Simulation summary

Calculations on orthorhombic arsenic(III) sulfide (As2S3) (Pnma, No. 62) with rev-vdW-DF2 yield an orientationally averaged effective hole mass (harmonic average) of 0.814 m_0.

With r²SCAN, we obtain for triclinic Ag2 Ge1 Mg1 Te4 (P1, No. 1) (remark: doubtful: the gap is so narrow that the bands may be inverted) an orientationally averaged effective hole mass (harmonic average) of 0.159 m_0.

Calculations on tetragonal Ca1 O6 Sr1 Zr2 (P4/mmm, No. 123) with HSE06 yield a calculated band gap of 4.89 eV.

With r²SCAN, we obtain for orthorhombic Ca3 O9 Ru1 Ti1 Zr1 (Amm2, No. 38) a crystal density of 4.527 g/cc, a mean nearest-neighbour distance of 2.054 Å, a lattice parameter a of 3.932 Å, a lattice constant b of 5.583 Å, a cell parameter along the c axis of 16.86 Å and a first-shell ⟨d⟩ at the Ca site of 2.775 Å.